Crystal, Symmetry, Theory, Result
Cs2MgCl4, Pnma, r2SCAN+rVV10, mean phonon frequency ⟨ω⟩ for Cs atoms 52 cm⁻¹; mean phonon frequency ⟨ω⟩ for Mg atoms 296 cm⁻¹; mean phonon frequency ⟨ω⟩ for Cl atoms 132 cm⁻¹
SrPd3O6, Cmmm, r2SCAN, mean phonon frequency 365 cm⁻¹; θD (from mean phonon frequency) 701 K; maximum phonon gap 0 cm⁻¹; zero-point vibrational energy 67.9 meV/atom; specific heat at constant volume at 298 K 0.376 kJ/(kg K)
Cu2BeGeSe4, I-42m, r2SCAN, mean phonon frequency ⟨ω⟩ for Cu atoms 129 cm⁻¹; mean phonon frequency ⟨ω⟩ for Be atoms 417 cm⁻¹; mean phonon frequency ⟨ω⟩ for Ge atoms 188 cm⁻¹; mean phonon frequency ⟨ω⟩ for Se atoms 161 cm⁻¹
Ag(XeF2)2(PF6), I4/mcm, r2SCAN+rVV10, mean phonon frequency ⟨ω⟩ for Ag atoms 91 cm⁻¹; mean phonon frequency ⟨ω⟩ for P atoms 611 cm⁻¹; mean phonon frequency ⟨ω⟩ for Xe atoms 112 cm⁻¹; mean phonon frequency ⟨ω⟩ for F atoms 318 cm⁻¹
tantalum pentoxide (Ta2O5), Pmmn, r2SCAN, mean phonon frequency ⟨ω⟩ for Ta atoms 189 cm⁻¹; mean phonon frequency ⟨ω⟩ for O atoms 439 cm⁻¹
VAu4, I4/m, r2SCAN, mean phonon frequency ⟨ω⟩ for V atoms 176 cm⁻¹; mean phonon frequency ⟨ω⟩ for Au atoms 91 cm⁻¹
BiIn2GaS6, P21/m, r2SCAN+rVV10, mean phonon frequency ⟨ω⟩ for Bi atoms 78 cm⁻¹; mean phonon frequency ⟨ω⟩ for In atoms 119 cm⁻¹; mean phonon frequency ⟨ω⟩ for Ga atoms 176 cm⁻¹; mean phonon frequency ⟨ω⟩ for S atoms 240 cm⁻¹
HfRuIrAl, F-43m, r2SCAN, mean phonon frequency ⟨ω⟩ for Hf atoms 154 cm⁻¹; mean phonon frequency ⟨ω⟩ for Ru atoms 193 cm⁻¹; mean phonon frequency ⟨ω⟩ for Ir atoms 140 cm⁻¹; mean phonon frequency ⟨ω⟩ for Al atoms 287 cm⁻¹
Sr2Cu(AsO4)2, C2/m, r2SCAN, mean phonon frequency ⟨ω⟩ for Sr atoms 125 cm⁻¹; mean phonon frequency ⟨ω⟩ for Cu atoms 216 cm⁻¹; mean phonon frequency ⟨ω⟩ for As atoms 329 cm⁻¹; mean phonon frequency ⟨ω⟩ for O atoms 444 cm⁻¹
LaCrTeO6, P-31c, r2SCAN+U, mean phonon frequency ⟨ω⟩ for La atoms 119 cm⁻¹; mean phonon frequency ⟨ω⟩ for Cr atoms 327 cm⁻¹; mean phonon frequency ⟨ω⟩ for Te atoms 259 cm⁻¹; mean phonon frequency ⟨ω⟩ for O atoms 454 cm⁻¹
paramelaconite (Cu4O3), -, r2SCAN, mean phonon frequency ⟨ω⟩ for Cu atoms 184 cm⁻¹; mean phonon frequency ⟨ω⟩ for O atoms 479 cm⁻¹
Ir2TiAl, I4/mmm, r2SCAN, mean phonon frequency ⟨ω⟩ for Ir atoms 124 cm⁻¹; mean phonon frequency ⟨ω⟩ for Ti atoms 253 cm⁻¹; mean phonon frequency ⟨ω⟩ for Al atoms 298 cm⁻¹
magnesium plumbide (Mg2Pb), Fm-3m, r2SCAN, mean phonon frequency ⟨ω⟩ for Mg atoms 189 cm⁻¹; mean phonon frequency ⟨ω⟩ for Pb atoms 75 cm⁻¹
germanium difluoride (GeF2), P212121, r2SCAN+rVV10, mean phonon frequency ⟨ω⟩ for Ge atoms 165 cm⁻¹; mean phonon frequency ⟨ω⟩ for F atoms 242 cm⁻¹
Mg2Sn3O8, C2/m, r2SCAN, mean phonon frequency ⟨ω⟩ for Mg atoms 292 cm⁻¹; mean phonon frequency ⟨ω⟩ for Sn atoms 213 cm⁻¹; mean phonon frequency ⟨ω⟩ for O atoms 458 cm⁻¹
zircon-type gadolinium vanadate, -, r2SCAN, mean phonon frequency ⟨ω⟩ for Gd atoms 134 cm⁻¹; mean phonon frequency ⟨ω⟩ for V atoms 431 cm⁻¹; mean phonon frequency ⟨ω⟩ for O atoms 427 cm⁻¹
Th2B2C3, Pnnm, r2SCAN, mean phonon frequency ⟨ω⟩ for Th atoms 112 cm⁻¹; mean phonon frequency ⟨ω⟩ for B atoms 615 cm⁻¹; mean phonon frequency ⟨ω⟩ for C atoms 543 cm⁻¹
BaMg2P2, P-3m1, r2SCAN+rVV10, mean phonon frequency ⟨ω⟩ for Ba atoms 90 cm⁻¹; mean phonon frequency ⟨ω⟩ for Mg atoms 240 cm⁻¹; mean phonon frequency ⟨ω⟩ for P atoms 237 cm⁻¹
ZnScInF6, P312, r2SCAN, mean phonon frequency ⟨ω⟩ for Zn atoms 180 cm⁻¹; mean phonon frequency ⟨ω⟩ for Sc atoms 300 cm⁻¹; mean phonon frequency ⟨ω⟩ for In atoms 49 cm⁻¹; mean phonon frequency ⟨ω⟩ for F atoms 260 cm⁻¹
Ba3La2(CO3)5F2, C2/m, r2SCAN, mean phonon frequency ⟨ω⟩ for Ba atoms 95 cm⁻¹; mean phonon frequency ⟨ω⟩ for La atoms 138 cm⁻¹; mean phonon frequency ⟨ω⟩ for C atoms 1010 cm⁻¹; mean phonon frequency ⟨ω⟩ for O atoms 492 cm⁻¹; mean phonon frequency ⟨ω⟩ for F atoms 208 cm⁻¹
Y7ScO12, C2/c, r2SCAN, mean phonon frequency ⟨ω⟩ for Y atoms 201 cm⁻¹; mean phonon frequency ⟨ω⟩ for Sc atoms 258 cm⁻¹; mean phonon frequency ⟨ω⟩ for O atoms 404 cm⁻¹
NiZr2S4, Cm, r2SCAN, mean phonon frequency ⟨ω⟩ for Ni atoms 169 cm⁻¹; mean phonon frequency ⟨ω⟩ for Zr atoms 161 cm⁻¹; mean phonon frequency ⟨ω⟩ for S atoms 273 cm⁻¹
Bi2NiAlO6, R3, r2SCAN+U, mean phonon frequency ⟨ω⟩ for Bi atoms 108 cm⁻¹; mean phonon frequency ⟨ω⟩ for Ni atoms 225 cm⁻¹; mean phonon frequency ⟨ω⟩ for Al atoms 386 cm⁻¹; mean phonon frequency ⟨ω⟩ for O atoms 396 cm⁻¹
RbGa3(SeO3)2F6, P63mc, r2SCAN, mean phonon frequency ⟨ω⟩ for Rb atoms 46 cm⁻¹; mean phonon frequency ⟨ω⟩ for Ga atoms 247 cm⁻¹; mean phonon frequency ⟨ω⟩ for Se atoms 273 cm⁻¹; mean phonon frequency ⟨ω⟩ for O atoms 460 cm⁻¹; mean phonon frequency ⟨ω⟩ for F atoms 308 cm⁻¹